Computed values

1. N2OSi2, PKA on the Si sublattice, sinoite structure, c < b < a, PKA bonded to 3 N and 1 O, 200-atom cell, 0 K, launched about 3° off one of its bond axes, towards that neighbour, 3° from the nearest bond direction, 97° from c, impact parameter 0.1 Å to the O atom 1.6 Å ahead, single trajectory at E_PKA = 32.6 eV: r2SCAN molecular dynamics kinetic energy of the struck atom (at 3.76 fs) 18.63 eV, kinetic energy of the struck atom (at 5.34 fs) 7.23 eV, kinetic energy of the struck atom (at 7.78 fs) 1.12 eV, kinetic energy of the struck atom (at 10.8 fs) 0.24 eV, kinetic energy of the struck atom (at 16.1 fs) 0.08 eV, kinetic energy of the struck atom (at 24.28 fs) 0.48 eV
2. CSi (space group P6_3mc), PKA on the C sublattice, 4H polytype, single trajectory of a 97.2 eV PKA on one of the inequivalent sites, coordinated by 4 Si, 192-atom supercell at 0 K, recoil direction about 3° from [000-1] and 3° from the direction to a bonded neighbor, impact parameter 0.1 Å with the Si atom 1.9 Å ahead: r2SCAN molecular dynamics kinetic energy of the struck atom (at 2.29 fs) 64.96 eV, kinetic energy of the struck atom (at 3.22 fs) 23.42 eV, kinetic energy of the struck atom (at 4.92 fs) 6.15 eV, kinetic energy of the struck atom (at 7.53 fs) 21.47 eV, kinetic energy of the struck atom (at 10.69 fs) 23.07 eV, kinetic energy of the struck atom (at 15.9 fs) 18.51 eV